Within DFT-r2SCAN, the (010) surface plane of Y3Ge5 (Fdd2) (Ge-terminated, with Y beneath) is found to have a surface energy per unit area of 0.82 J/m^2.
The (311) surface of CaY2O4 (Fd-3m) (ending in half a plane of Y over 3 O) was studied in DFT-r2SCAN, where its surface energy per unit area equals 1.38 J/m^2.
Within DFT-r2SCAN, the (110) surface plane of Ni3S4 (Fd-3m) (terminated by a half-occupied layer of S, with a half-occupied layer of Ni, a half-occupied layer of S and Ni2S2 beneath) is found to have a surface energy per unit area of 0.91 J/m^2.
The (10-10) surface plane of La5Sn3 (P6_3/mcm) (Sn-terminated, with La beneath) was studied in DFT-r2SCAN, where its surface energy per unit area equals 0.90 J/m^2.